First-principles data

FePd₇ intermetallic [Fm3̄m, No. 225], neutral Fe-on-Pd antisite defect (next to 12 Pd), 32-atom cell by GGA-PBEsol -> density of states within about 0.4 eV of the Fermi level 1.136 states/eV per atom, spin polarisation near the Fermi level -28.28 %, net spin moment of the cell 25.27 μB, largest spin moment on one atom 3.397 μB
Ru₂IrCuAl₄ intermetallic [P4/mmm, No. 123] by vdW-DF3-opt1 -> density of states within about 0.4 eV of the Fermi level 0.319 states/eV per atom
Mn3CuAl4 [P4/mmm] by GGA-PBEsol -> density of states within about 0.4 eV of the Fermi level 0.526 states/eV per atom, spin polarisation near the Fermi level -31.83 %, largest spin moment on one atom 2.277 μB
Ti4Nb3Pd [Pmmm], neutral Nb vacancy (site 2 of 2), 32-atom cell by HSE -> density of states within about 0.4 eV of the Fermi level 0.986 states/eV per atom